{"compound": "Sr₂GaGeP", "space_group": "#11", "method": "HSE", "computed energy gap [eV]": 0.4}
{"compound": "Ca₃S₂Br₂", "space_group": "#166", "method": "HSE", "computed energy gap [eV]": 4.1}